Calculated properties

Calculations on a complex of a substitutional boron impurity at the silicon site and the carbon self-interstitial (B_Si–C_i) in 4H-SiC [P63mc] (4H polytype, charge +1, Cs symmetry, local vibrational mode: the 5th highest of 5, mostly of atoms other than the defect's C and B, in a phonon gap) with r2SCAN meta-GGA yield a fraction of the mode's kinetic energy on one C atom 1.48 Å from the defect C atom of 0.38 and a fraction of the mode's kinetic energy on one C atom 1.47 Å from the defect C atom of 0.30.
Calculations on B on Si's site next to Se on Si's site in diamond cubic Si [Fd-3m] (charge +1, C3v symmetry, local vibrational mode: the only one, 2-fold degenerate) with r2SCAN meta-GGA yield a kinetic energy distribution (KED) fraction for the B atom in the defect of 0.79, a fraction of the mode's kinetic energy on a Si atom 2.07 Å from the defect's B atom (largest fraction among 3 such atoms) of 0.07, a 2nd highest kinetic energy distribution (KED) fraction among the 3 silicon atoms 2.07 Å from the defect's boron of 0.07 and a fraction of the mode's kinetic energy on a Si atom 2.07 Å from the defect's B atom (3rd largest fraction among 3 such atoms) of 0.07.
With r2SCAN meta-GGA, we obtain for a complex of a missing oxygen atom and interstitial hydrogen (v_O–H_i) in HfO2 [Pca21] (charge +1, at a 3-fold site of O, C1 symmetry, local vibrational mode: the highest of 3) (remark: the H fills the vacancy) a kinetic energy distribution (KED) fraction for the H atom in the defect of 0.98.